Within DFT (LDA), Li1 Te2 Y1 [R3m] is found to have an electron band mass of 2.10 mₑ. In1 N2 Sc1 [P2/m] was studied in DFT-r2SCAN, where its electron band mass equals 0.50 mₑ. Within DFT-HSE06, As4 Ca2 Si1 Sn1 [I-4] is found to have an electron band mass of 0.53 mₑ. Cd3 Se1 Te4 Zn2 [I-4m2] was studied in DFT-PBEsol, where its electron band mass equals 0.06 mₑ. MgCdSn2P4 [I-4] was studied in DFT-PBEsol, where its electron band mass equals 0.09 mₑ. Cs1 H6 Rb1 Si1 [F-43m] was studied in DFT-PBEsol, where its electron band mass equals 0.43 mₑ. Ag2 Cl6 Sn1 Sr1 [R3] was studied in DFT-HSE06, where its electron band mass equals 1.33 mₑ. Al5 As1 P1 Sb3 [R3m] was studied in HSE12+SOC, where its electron band mass equals 0.17 mₑ. Within r2SCAN+D3(BJ), As1 Ga1 Ge1 Se1 [P3m1] (remark: doubtful) is found to have an electron band mass of 0.25 mₑ. Within rVV10, Li3PO4 [P-3m1] is found to have an electron band mass of 0.63 mₑ. Li1 Mo1 Na1 O4 [I-4] was studied in DFT-PBEsol, where its electron band mass equals 4.83 mₑ. Within DFT-PBEsol, BaSnS2 [Pm] is found to have an electron band mass of 0.31 mₑ. Within SG4, Cu2 S5 Sr2 Th1 [C2/m] is found to have an electron band mass of 0.48 mₑ. Be1 Ge1 Hg1 Te4 [I-4] was studied in DFT-r2SCAN, where its electron band mass equals 0.25 mₑ. Within DFT-PBEsol, Cd2 Mg2 Na1 P3 [R-3m] is found to have an electron band mass of 0.08 mₑ. Within HLE16, Li3 S3 Sc1 Te3 Y2 [P31m] (remark: doubtful) is found to have an electron band mass of 3.87 mₑ.